Calculated properties

1. bare Rh(111), B atom (bonded to 3 C, and to 3 Rh of the surface) of intact adsorbed BMe3, coverage 1.01 per nm²: r2SCAN+rVV10 boron–carbon bond length 1.61 Å, shortest adsorbate–surface B–Rh distance 2.52 Å, maximum bond length r_max(B–Rh_surf) 2.55 Å, height relative to the topmost heavy atom of the surface before adsorption 2.1 Å
2. 4H-silicon carbide, nearest-neighbor B_{Si}–Cᵢ pair, polytype 4H, total charge Q = -1, local symmetry Cs: r²SCAN smallest bond length r(B–C) at the defect centre 1.482 Å, total magnetic moment (spin contribution) 0 Bohr magnetons
3. silicon (Si), nearest-neighbor B_{Si}–Cᵢ pair, q = 0, C2v: PBEsol at r2SCAN's lattice B–C bond length at the defect (64-site supercell, single k-point) 1.474 Å
4. diamond (carbon), Bᵢ, Cs configuration, almost C2v, q = +1: PBEsol at r2SCAN's lattice (remark: the structure may be metastable in r2SCAN) smallest bond length r(B–C) at the defect centre 1.329 Å
5. gaseous triethylborane (BEt3), B atom (bonded to 3 C), isolated gas-phase molecule: r2SCAN+rVV10 boron–carbon bond length 1.57 Å